First-principles data

Within r²SCAN, Ni3Pt4W2 (C2/m, #12) is found to have a NN W–Ni separation of 2.55 Å and a NN Ni–Pt separation of 2.58 Å.
Within r2SCAN+rVV10, Bi5Sc6Te (C2/m, #12) is found to have an incompressibility of 67 GPa.